First-principles data

According to GW (G0W0@PBE), Na2H2OS (Pm) has a calculated smallest direct gap of 5.335 eV.
At the DFT (r2SCAN) level, LuGa2AlO6 (R3) shows an electron effective mass of 0.33 m_e.